Calculated properties

[hybrid DFT (HSE06)] wurtzite GaN (P63mc), Ca on Ga's site next to a vacancy of N, charge +1, spin 1/2, about Cs symmetry, nucleus: Ga with 3 N at 1.88 to 1.89 Å, 3.61 Å from the atom with the most spin (remark: rough, as it's sensitive to the k-mesh; the isotropic part lacks core polarization): ⁶⁹Ga isotropic hyperfine coupling = -14.4 MHz, ⁶⁹Ga anisotropic hyperfine parameter b (A∥ = a + 2b) = 21.3 MHz